Formula; System; Method; EA [eV]
BSe; atomically thin sheet, two layers, parallel, Se over Se; DFT (LDA); 3.39
LuOBr; sheet, two layers, parallel, Br over Br; DFT (LDA); 3.68